Calculated properties

According to r²SCAN, orthorhombic SmScS₃ (Pnma) has a shear modulus of 39 GPa and a Young's modulus of 102 GPa.
According to r²SCAN, orthorhombic B₁₁C₁₂N₉ (Fmm2) has a shear modulus of 92 GPa and a Young's modulus of 223 GPa.
According to GGA-PBEsol, tetragonal Y₂MgNi₂ (P4/mbm) has a shear modulus of 29 GPa and a Young's modulus of 78 GPa.
According to r²SCAN, beta-AlF₃ has a shear modulus of 67 GPa and a Young's modulus of 140 GPa.
At the r2SCAN+rVV10 level, rhombohedral K₂Sr₁₄Ge₃Te₉ (R3) shows a shear modulus of 20 GPa and a Young's modulus of 50 GPa.
According to r²SCAN, cubic LiBa₂WO₆ (Fm3̄m) has a shear modulus of 35 GPa and a Young's modulus of 93 GPa.
According to r²SCAN, Mn2Ga5 (P4/mbm) has a shear modulus of 60 GPa and a Young's modulus of 145 GPa.
At the r2SCAN+U level, cubic Li₃VO₄ (I4̄3m) shows a shear modulus of 74 GPa and a Young's modulus of 178 GPa.
At the r2SCAN+U level, Ba2In2O5 (Pnma) shows a shear modulus of 42 GPa and a Young's modulus of 112 GPa.
At the r2SCAN+rVV10 level, Lu2Bi2In2S9 (P21/m) shows a shear modulus of 23 GPa and a Young's modulus of 57 GPa.
According to r²SCAN, monoclinic LiPt₄Cu₇ (P2/m) has a shear modulus of 55 GPa and a Young's modulus of 150 GPa.
At the r2SCAN+rVV10 level, InMo3Re3Te6Se2 (R3) shows a shear modulus of 34 GPa and a Young's modulus of 85 GPa.
According to r²SCAN, W2Pt4Cu (I4/mmm) has a shear modulus of 114 GPa and a Young's modulus of 299 GPa.
According to r²SCAN, tetragonal Zr₆Pd₂Au (I4/mmm) has a shear modulus of 49 GPa and a Young's modulus of 131 GPa.
According to r2SCAN+rVV10, Zn3SbTe2 (Imm2) has a shear modulus of 18 GPa and a Young's modulus of 47 GPa.
At the LDA level, cubic Ni₁₆GaSi₃₁ (I4̄3m) shows a shear modulus of 56 GPa and a Young's modulus of 152 GPa.
According to r²SCAN, cubic NiPdIn₂ (Fm3̄m) has a shear modulus of 36 GPa and a Young's modulus of 98 GPa.
According to r²SCAN, monoclinic ZrO (C2/m) has a shear modulus of 86 GPa and a Young's modulus of 221 GPa.
At the r²SCAN level, tetragonal Dy₂ScSi₂ (P4/mbm) shows a shear modulus of 66 GPa and a Young's modulus of 159 GPa.
As measured, Zr5Si3 (P63/mcm) has a Young's modulus of 220 GPa. At the r²SCAN level, Mn5Si3-type Zr5Si3 (P63/mcm) shows a shear modulus of 88 GPa and a Young's modulus of 217 GPa.
According to r2SCAN+U, orthorhombic Ni₅Mn₂O₈ (Immm) has a shear modulus of 90 GPa and a Young's modulus of 230 GPa.
According to r2SCAN+rVV10, K2Pt2In (C2/c) has a shear modulus of 17 GPa and a Young's modulus of 46 GPa.
According to r²SCAN, tetragonal Sc₅Pt₂₆Bi₁₀ (I4) has a shear modulus of 34 GPa and a Young's modulus of 86 GPa.
At the GGA-PBEsol level, YAu3Zn2 (P-3m1) shows a shear modulus of 36 GPa and a Young's modulus of 97 GPa.
At the r²SCAN level, monoclinic La₂B₈O₁₅ (P2/c) shows a shear modulus of 124 GPa and a Young's modulus of 304 GPa.
According to r²SCAN, orthorhombic RbTa₈B₂Te₈ (Pmn2₁) has a shear modulus of 11 GPa and a Young's modulus of 28 GPa.
According to r²SCAN, rhombohedral KGd₂H₂S₂ (R3̄m) has a shear modulus of 35 GPa and a Young's modulus of 86 GPa.
According to r2SCAN+rVV10, rhombohedral Ba₂PCl (R3̄m) has a shear modulus of 18 GPa and a Young's modulus of 46 GPa.
At the r²SCAN level, monoclinic Li₂Ni₂Ga₃ (C2/m) shows a shear modulus of 44 GPa and a Young's modulus of 115 GPa.
At the GGA-PBEsol level, trigonal La₄Al₂N₃ (P3̄m1) shows a shear modulus of 32 GPa and a Young's modulus of 84 GPa.
According to r²SCAN, monoclinic CaCd(AsO₄)(OH) (C2/c) has a shear modulus of 30 GPa and a Young's modulus of 80 GPa.
At the r²SCAN level, Ir2Ga (P2/m) shows a shear modulus of 118 GPa and a Young's modulus of 309 GPa.